## N_O near the a-Al2O3/a-InGaZnO4 interface, 1.8 Å into the amorphous InGaZnO4 from interface 2, at a site bonded to 2 In + 2 Zn
TASK results
remark: one site in one model; a metastable level in HSE06; the glass itself may hold the carrier; includes a wider rearrangement of the stack; not converged with the cell's size; an unsure charge correction; the same calculation in HSE06 missed its lab check
thermodynamic transition level ε(+4/+3) relative to the valence band maximum of amorphous InGaZnO4: 1.88 eV
thermodynamic transition level ε(+3/+2) relative to the valence band maximum of amorphous InGaZnO4: 1.69 eV

## C-for-O substitution with extra H near the interface of a-SiO2 capping a-InGaZnO4 (model 2), 3.4 Å into the amorphous InGaZnO4 from interface 2
DFT-r2SCAN results
remark: one site in one model; one charge is only metastable; the glass itself may hold the carrier; includes a wider rearrangement of the stack; the same calculation in HSE06 missed its lab check
thermodynamic transition level ε(+3/+2) relative to the valence band maximum of amorphous InGaZnO4: 1.53 eV
thermodynamic transition level ε(+1/0) relative to the valence band maximum of amorphous InGaZnO4: 1.56 eV